Q: What does DFT-r2SCAN give for Mg2Pt3Pd8 (P-1)?
A: The DOS within ~0.4 eV of E_F is 1.017 states/eV per atom.

Q: What does DFT-PBEsol give for a neutral H interstitial in Zr4GaSb (P4/mcc) (24-atom cell)?
A: The DOS within ~0.4 eV of E_F is 0.629 states/eV per atom.